DFT results

At the r²SCAN+SOC level, a neutral H$_\text{i}$ center in SnGa$_{4}$Pd$_{3}$Ba$_{2}$ (space group #21) (30-atom host supercell) shows a density of states within about 0.4 eV of the Fermi level of 0.465 states/eV per atom. According to HSEsol, Ni$_{2}$PdIrSi$_{2}$ (space group #99) has a density of states within about 0.4 eV of the Fermi level of 0.264 states/eV per atom. At the r²SCAN+rVV10 level, Cr$_{3}$W$_{13}$ (space group #38) shows a density of states within about 0.4 eV of the Fermi level of 0.505 states/eV per atom. At the r²SCAN+rVV10 level, a Ni$_\text{Fe}$ center (site 2 of 2) in Fe$_{4}$Mn$_{3}$ (space group #146) (1 in every 20 substituted) (remark: doubtful: the run may have ended in a false, metastable or unconverged electronic or spin state) shows a density of states within about 0.4 eV of the Fermi level of 0.738 states/eV per atom, a spin polarisation near the Fermi level of -60.01 %, a net spin moment of the cell of 106.8 μB and a largest spin moment on one atom of 3.680 μB. At the HSE06 level, Pt$_{8}$Ti (space group #139) shows a density of states within about 0.4 eV of the Fermi level of 0.665 states/eV per atom. According to rev-vdW-DF2, a neutral V$_\text{Au}$ center (next to 3 Au) in GaAu$_{3}$Sr$_{2}$ (space group #25) (24-atom host supercell) has a density of states within about 0.4 eV of the Fermi level of 0.514 states/eV per atom. According to GAM, Au$_{3}$Pd$_{8}$ (space group #12) has a density of states within about 0.4 eV of the Fermi level of 1.480 states/eV per atom. At the HSE06 level, a neutral Sn-on-Rh antisite (9-fold site) in HfRhSn (space group P-62c) (36-atom cell) shows a density of states within about 0.4 eV of the Fermi level of 0.357 states/eV per atom. According to OFR2, a Cd$_\text{Mg}$ center in Ga$_{3}$Y$_{4}$Mg (space group #123) (1 in every 4 substituted) has a density of states within about 0.4 eV of the Fermi level of 0.554 states/eV per atom. According to HSE06, a neutral V$_\text{P}$ center in Ti$_{4}$C$_{2}$SbP (space group #187) (32-atom host supercell) has a density of states within about 0.4 eV of the Fermi level of 0.400 states/eV per atom. At the r²SCAN+D3(BJ)-ATM level, Zn$_{4}$Pd$_{2}$Y (space group #136) shows a density of states within about 0.4 eV of the Fermi level of 0.344 states/eV per atom. At the PBEsol level, a neutral V$_\text{Ir}$ center in SnIr$_{2}$Ti$_{2}$ (space group #127) (30-atom host supercell) shows a density of states within about 0.4 eV of the Fermi level of 0.565 states/eV per atom. At the LDA level, Mn$_{2}$ScC$_{2}$ (space group #70) shows a density of states within about 0.4 eV of the Fermi level of 0.723 states/eV per atom. According to HSE06, W substituting for Zr in Sc3Zr3FeBi2 (space group P-62m) (11.1% W) (remark: doubtful: the cells may differ in a second way, such as a distortion that only some of them made, so their differences needn't come from the stated change) has a density of states within about 0.4 eV of the Fermi level of 0.575 states/eV per atom. According to r²SCAN, a neutral Zr interstitial in Zr4CO (space group Pnc2) (24-atom cell) has a density of states within about 0.4 eV of the Fermi level of 0.584 states/eV per atom. At the r²SCAN+rVV10 level, a neutral W-on-Te antisite (site 1 of 2) in NbW2S4Te2 (space group P1) (36-atom cell) shows a density of states within about 0.4 eV of the Fermi level of 0.266 states/eV per atom. At the WC level, a Mo$_\text{Nb}$ center (7-fold site) in Nb$_{5}$Se$_{4}$ (space group #87) (1 in every 15 substituted) shows a density of states within about 0.4 eV of the Fermi level of 0.588 states/eV per atom. At the AM05 level, an As$_\text{Al}$ center (13-fold site) in Al$_{16}$Ir$_{7}$Ti$_{6}$ (space group #225) (1 in every 16 substituted) shows a density of states within about 0.4 eV of the Fermi level of 0.469 states/eV per atom. At the LDA (VWN) level, Ir$_{6}$CrMn (space group #187) shows a density of states within about 0.4 eV of the Fermi level of 0.939 states/eV per atom, a spin polarisation near the Fermi level of 30.05 % and a largest spin moment on one atom of 2.066 μB. According to PBEsol, a neutral Al-on-Co antisite in Hf3RhCo2Al3 (space group P31m) (27-atom cell) has a density of states within about 0.4 eV of the Fermi level of 0.570 states/eV per atom. According to r²SCAN, In substituting for Mo (site 1 of 2) in Mo2VSnS8 (space group P3m1) (1 in 6) has a density of states within about 0.4 eV of the Fermi level of 0.243 states/eV per atom, a spin polarisation near the Fermi level of 7.34 % and a largest spin moment on one atom of 1.107 μB. According to PBEsol, Ga$_{2}$Co$_{3}$Y (space group #191) has a density of states within about 0.4 eV of the Fermi level of 1.005 states/eV per atom, a spin polarisation near the Fermi level of -28.15 % and a largest spin moment on one atom of 0.697 μB. At the r²SCAN level, a neutral B interstitial in RuIr3 (space group Pm-3m) (32-atom cell) shows a density of states within about 0.4 eV of the Fermi level of 0.853 states/eV per atom. At the mBEEF level, a neutral Hf-on-Fe antisite (site 2 of 3) in Hf6Fe5Ni (space group Immm) (24-atom cell) shows a density of states within about 0.4 eV of the Fermi level of 0.768 states/eV per atom. At the PBEsol level, ZnCa$_{3}$N (space group #221) shows a density of states within about 0.4 eV of the Fermi level of 0.664 states/eV per atom. At the MS-B86bl level, Pd$_{2}$Y$_{3}$ (space group #127) shows a density of states within about 0.4 eV of the Fermi level of 0.967 states/eV per atom. According to LDA, Ir$_{2}$Nb$_{2}$Mg (space group #127) has a density of states within about 0.4 eV of the Fermi level of 0.646 states/eV per atom. According to PBEsol, a Ni$_\text{Cu}$ center in SnCu$_{3}$ (space group #194) (1 in every 18 substituted) has a density of states within about 0.4 eV of the Fermi level of 0.298 states/eV per atom. According to r²SCAN+SOC, a Bi$_\text{Hf}$ center in TiZrHfTe$_{6}$ (space group #156) (1 in every 4 substituted) has a density of states within about 0.4 eV of the Fermi level of 0.364 states/eV per atom. At the vdW-DF3-opt1 level, a neutral Hf$_\text{Ti}$ center in Ti$_{2}$ZrHf$_{5}$N$_{4}$ (space group #1) (36-atom host supercell) shows a density of states within about 0.4 eV of the Fermi level of 0.473 states/eV per atom. According to HSEsol, Hf3Ti2Sb3 (space group P63/mcm) has a density of states within about 0.4 eV of the Fermi level of 0.623 states/eV per atom. At the PBEsol level, GaNi$_{7}$P$_{2}$ (space group #139) shows a density of states within about 0.4 eV of the Fermi level of 0.536 states/eV per atom.